Computed values

Calculations on triclinic Al$_5$In$_3$P$_4$As$_4$ (P1, No. 1) with DFT (PBE) yield a harmonic average of the effective mass of holes over crystal directions of 0.224 m₀ and a mixing enthalpy with respect to Cm In$_2$PAs and Cm Al$_2$PAs of 17.13 meV/atom.